Computed values

Task: estimate the DFT-r2SCAN result for TaPtS4 in P2/m (remark: doubtful: it includes the strain energy of another functional's geometry).
Answer: formation enthalpy -0.70 eV/atom

Q: What does DFT-PBEsol give for ZrGa6 in Fm-3m?
A: The formation enthalpy is -0.26 eV/atom.

Q: What does DFT-r2SCAN give for NbZrW2C4 in Imma (Imma order with 62% unlike pairs)?
A: The formation enthalpy is -0.33 eV/atom.

Task: estimate the DFT-HSE06 result for TaAu2 in Immm.
Answer: formation enthalpy -0.05 eV/atom

Task: estimate the rSCAN result for Fe2Pd6CuAg in Cm (remark: doubtful: it includes the strain energy of another functional's geometry).
Answer: formation enthalpy -0.10 eV/atom

Q: What does DFT (LDA) give for TaNb3W2Mo6 in Immm (remark: doubtful: it includes the strain energy of another functional's geometry)?
A: The formation enthalpy is -0.06 eV/atom.

Q: What does DFT-r2SCAN give for cadmium hafnate (CdHfO3) in R-3?
A: The formation enthalpy is -2.84 eV/atom.

Task: estimate the WC result for auricupride (AuCu3).
Answer: formation enthalpy -0.02 eV/atom
Experiment gives it a formation enthalpy of -26.8 kJ/mol (L12).

Q: What does DFT-HSE06 give for SnPb3O6 in R3 (remark: doubtful: it includes the strain energy of another functional's geometry)?
A: The formation enthalpy is -1.19 eV/atom.

Task: estimate the MACE-MPA-0 (machine-learned potential) result for MnPd4Ni in P-1.
Answer: formation enthalpy -0.13 eV/atom

Q: What does DFT-PBEsol give for KAg2AsCl6 in R-3?
A: The formation enthalpy is -0.85 eV/atom.

Task: estimate the DFT-PBEsol result for In4NPAs2 in P3m1.
Answer: formation enthalpy 0.00 eV/atom

Task: estimate the PET-OMAD-S (machine-learned potential) result for Ta7Li6 in R-3m.
Answer: formation enthalpy 0.42 eV/atom

Q: What does DFT-PBEsol give for FrKNaSb in P-3m1?
A: The formation enthalpy is -0.40 eV/atom.

Task: estimate the N12 result for Tl2TaCl2Br4 in C2/m (remark: doubtful: it includes the strain energy of another functional's geometry).
Answer: formation enthalpy -0.91 eV/atom

Task: estimate the SCAN result for carbon dioxide (CO2) in Pnma (relaxed from Pna2_1) (remark: doubtful: it includes the strain energy of another functional's geometry).
Answer: formation enthalpy -1.35 eV/atom

Q: What does DFT-HSE06 give for MnAl6Sn2 in P-62m (remark: doubtful: it includes the strain energy of another functional's geometry)?
A: The formation enthalpy is 0.16 eV/atom.

Task: estimate the RPA@r²SCAN result for YAuTe2 in P-3m1.
Answer: formation enthalpy -0.90 eV/atom

Q: What does optB88-vdW give for Hf4Si5Ge3 in Cm (remark: doubtful: it includes the strain energy of another functional's geometry)?
A: The formation enthalpy is -0.44 eV/atom.

Q: What does PET-OMAD-S (machine-learned potential) give for Sc4In3Te in Cmmm?
A: The formation enthalpy is -0.41 eV/atom.

Task: estimate the PET-OMAD-S (machine-learned potential) result for NbMo6 in Fmmm.
Answer: formation enthalpy -0.02 eV/atom

Task: estimate the SCAN+rVV10 result for PbSn2HgS4 in P2/m (remark: doubtful: it includes the strain energy of another functional's geometry).
Answer: formation enthalpy -0.37 eV/atom

Q: What does DFT-PBEsol give for GeSSe in I212121?
A: The formation enthalpy is -0.28 eV/atom.

Q: What does PET-OMat-S (machine-learned potential) give for CoAu2CuBi2 in C2/m?
A: The formation enthalpy is 0.10 eV/atom.